{"formula": "cubic gallium arsenide (GaAs)", "sg": "F-43m", "case": "Ga-site B impurity at the Lomer edge dislocation with As core, Burgers vector 1/2⟨110⟩, line along ⟨110⟩, glide plane (001), core structure: 5/7 ring, one defect per 16.0 Å of line", "xc": "HSE06 on r2SCAN geometries", "remark": "the same calculation in r2SCAN missed its lab check in Si; the crystal between the cell's cores is strongly sheared", "dislocation binding energy for a Fermi level 0.28 eV above the valence band maximum, positive if attractive [eV]": 1.02, "dislocation binding energy for a Fermi level 0.69 eV above the valence band maximum, positive if attractive [eV]": 1.02}
{"formula": "cubic silicon (Si)", "sg": "Fd-3m", "case": "Ca interstitial at the perfect screw dislocation, Burgers vector 1/2⟨110⟩, line along ⟨110⟩, core structure: glide set, reconstructed with a double period, one defect per 15.4 Å of line", "xc": "HSE06 on r2SCAN geometries", "remark": "the same calculation in r2SCAN missed its lab check", "dislocation binding energy with the Fermi level at the middle of the band gap, positive if attractive, defect charge +2 in the bulk and +1 at the dislocation core [eV]": 2.13, "segregation energy to the dislocation for charge state +2, sign chosen so that positive means attraction [eV]": 2.04, "segregation energy to the dislocation for charge state +1, sign chosen so that positive means attraction [eV]": 2.47}